DFT results

Q: What does LDA on r²SCAN+rVV10 geometries give for an unsupported 6-cation-layer Hf0.5Zr0.5O2 (110) slab cleaved from the tetragonal P42/nmc phase (indexed on a 3.6 × 3.6 × 5.2 Å cell, Hf and Zr in alternate planes, with 4 H2O taken up on each face per 26 Å² cell) (remark: the same calculation in r2SCAN+rVV10 missed its lab check; the bare film is only metastable)?
A: The energy change from the bare film (per H2O taken up, negative if favorable) is -1.669 eV.